We ran TASK on r2SCAN geometries on CdTe (F-43m) with I on 1.56% of the Te sites (2.3×10²⁰ cm⁻³) (periodic array of neutral dopants, at the undoped r2SCAN+rVV10 lattice, no spin-orbit coupling) (remark: not checked against measurements) and found that its change in VBM energy due to doping, with the host atom cores as reference is -0.022 eV, its valence-band-edge spectral weight after doping is 97 %, its I character at the top of the valence band is 0.2 %, its host-core-aligned shift of the conduction band minimum (CBM) with doping is -0.037 eV, its unfolded spectral weight of the conduction band minimum is 100 % and its proportion of the CBM wavefunction residing on I is 0.5 %.
When Rh on La's site in rhombohedral LaAlO3 in R-3c is calculated with r2SCAN with HSE06 band edges (remark: a charge may not be stable; a further charge may be stable), the lowest stable charge state q is -3 e.
We ran r2SCAN meta-GGA on palladium on the germanium site at the undissociated screw dislocation in Ge (germanium) in Fd3̄m, cubic (Burgers vector 1/2⟨110⟩, line along ⟨110⟩, core structure: glide set, reconstructed with a double period, one defect per 16.1 Å of line) and found that its nearest-neighbor distance of Pd in bulk, q = 0 is 2.40 angstrom, its Lowdin charge of Pd, bulk defect in charge state 0 is 0.40 e and its ΔV_rel (bulk, q = 0) is -1.5 Å³.
When O at an interstitial site in amorphous In-Ga oxide (In:Ga = 1:1 at. ratio) (site that relaxes to a peroxide ion in charge state 0, with one O bonded to Ga at 1.94 Å and In at 2.27 Å and the second O to two Ga at 1.89 and 2.07 Å, EF = E_CBM, μ referenced to ½O₂) is calculated with r2SCAN meta-GGA (remark: a learned potential made the glass; not checked against measurements, and a related check on crystals missed; one site in one model), the E_form, charge state 0 is 0.67 eV and the E_form, charge state -2 is -0.31 eV.